When dicarbonyl(cyclopentadienyl)(ethyl)ruthenium adsorbed on a full inhibitor layer of bis(dimethylamino)dimethylsilane (bound by SiMe2(NMe2)2 + H* → SiC4H12N* + C2H7N; 0.7 per nm²) on methylated a-SiO₂ representing SiOCH, with surface densities of 2.8 nm⁻² for Si-CH₃ and 1.4 nm⁻² for OH (1.45 nm² cell) is calculated with HSE06-D3(BJ)//r²SCAN+rVV10 (remark: not checked against measurements; one patch of a glass that a learned potential made; the slab may have a lower form), the molecular adsorption energy (negative if bound) is -0.73 eV. When crystalline SiH₄ (molecular crystal, space group P212121, 4 formula units per primitive cell, hypothetical packing copied from the Ge analogue) is calculated with PBE0-D4//rev-vdW-DF2 (remark: the same calculation in rev-vdW-DF2 missed its lab check on differences between like compounds; the crystal has an imaginary mode), the static sublimation energy without vibrational contributions is 21.1 kJ/mol, the sublimation enthalpy ΔH_sub at 298 K is 16.3 kJ/mol and the D4 term of the sublimation energy excluding zero-point and thermal effects is 21.8 kJ/mol.